Compound & Symmetry & Case & observed & Theory & Remark & Result \\
\hline
PbSnI6 & R3 & nanosheet, 2 layers & - & PBE+D3 & - & electron affinity 5.49 eV \\
Cu2STe & P4mm & nanosheet, 4 layers & - & optB86b-vdW & doubtful & work function 5.04 eV \\
zinc-blende cadmium sulfide (110) surface & F-43m & 16.8 Å film & bulk CdS (sphalerite, F-43m): band gap 2.42 eV (298 K) & HSE06@PBE & - & theoretical smallest direct gap 2.178 eV \\
Hf2ZrS4Se2 & C2/m & - & - & LDA & doubtful & mean electron mass 0.46 m_e \\